First-principles data

According to LDA, Mg$_2$Pb$_3$S$_3$Se$_2$ [Cm] has a calculated largest energy gap near the Fermi level of 0.553 eV and a calculated HOMO-LUMO energy gap ΔE$_{HL}$ of 0.553 eV. At the HSE06 level, calcium magnesium sulfide (Ca$_4$MgS$_5$) [Immm] shows a calculated largest energy gap near the Fermi level of 3.545 eV and a calculated HOMO-LUMO energy gap ΔE$_{HL}$ of 3.545 eV.